cubic Laves phase NbCo<sub>2</sub> | OFR2 | DOS within ~0.4 eV of E<sub>F</sub>: 1.521 states/eV per atom
Ag<sub>2</sub>In (Cmcm, orthorhombic) | DFT-LDA | DOS within ~0.4 eV of E<sub>F</sub>: 0.279 states/eV per atom
AmOBr (P4/nmm, tetragonal) | r2SCAN meta-GGA (remark: doubtful) | DOS within ~0.4 eV of E<sub>F</sub>: 0.782 states/eV per atom | spin polarization P close to the Fermi level: 100 %
La<sub>2</sub>CoPdGe<sub>4</sub>Si<sub>2</sub> (P4mm, tetragonal), superlattice with a 2 + 2 repeat | WC | DOS within ~0.4 eV of E<sub>F</sub>: 0.350 states/eV per atom
LiCu<sub>3</sub> (I4/mmm, tetragonal) | DFT-LDA | DOS within ~0.4 eV of E<sub>F</sub>: 0.287 states/eV per atom
CrFeSi<sub>2</sub> (Fm-3m, cubic) | DFT (PBEsol) | DOS within ~0.4 eV of E<sub>F</sub>: 1.037 states/eV per atom | spin polarization P close to the Fermi level: -40.22 % | largest on-site spin moment: 0.823 μ_B | magnetocrystalline anisotropy energy (MAE, easy axis positive): 0.000 meV atom⁻¹ | magnetocrystalline anisotropy energy density (positive for an easy axis): 0.000 MJ/m³ | orbital part of the moment on the most strongly magnetic element: 0.018 μ_B
orthorhombic VIr | HSE06 hybrid DFT | DOS within ~0.4 eV of E<sub>F</sub>: 0.187 states/eV per atom
Ir<sub>2</sub>SnPb (P-6m2, hexagonal) | vdW-DF-cx | DOS within ~0.4 eV of E<sub>F</sub>: 0.489 states/eV per atom
LiLaCu2P2 (P-3m1) | AM05 | DOS within ~0.4 eV of E<sub>F</sub>: 0.111 states/eV per atom
Ta<sub>4</sub>ReWMnCr (Pmm2, orthorhombic), superlattice with a 1 + 1 repeat | TM | DOS within ~0.4 eV of E<sub>F</sub>: 0.602 states/eV per atom
Zr<sub>2</sub>WGe<sub>2</sub> (P4/mbm, tetragonal) | WC | DOS within ~0.4 eV of E<sub>F</sub>: 0.367 states/eV per atom
MnCoFe<sub>2</sub> (P4/mmm, tetragonal), superlattice with a 3 + 3 repeat | DFT (PBEsol) | DOS within ~0.4 eV of E<sub>F</sub>: 1.127 states/eV per atom | spin polarization P close to the Fermi level: 5.13 % | largest on-site spin moment: 2.683 μ_B
RhAl<sub>2</sub> (Fm-3m, cubic) | HSE06 hybrid DFT | DOS within ~0.4 eV of E<sub>F</sub>: 0.385 states/eV per atom
NbNi<sub>3</sub> (P6<sub>3</sub>/mmc, hexagonal) | DFT-LDA | DOS within ~0.4 eV of E<sub>F</sub>: 0.605 states/eV per atom
1T-PdSe2 (P-3m1) | optB88-vdW | DOS within ~0.4 eV of E<sub>F</sub>: 0.420 states/eV per atom | shear modulus (VRH average): 21.72 GPa | VRH-averaged elastic modulus E: 57.55 GPa | elastic tensor component C<sub>11</sub>: 127.8 GPa | elastic tensor component C<sub>12</sub>: 49.26 GPa | elastic tensor component C<sub>13</sub>: 34.88 GPa
Pt<sub>6</sub>AgAu (P4/mmm, tetragonal), superlattice with a 1 + 1 repeat | TM | DOS within ~0.4 eV of E<sub>F</sub>: 0.951 states/eV per atom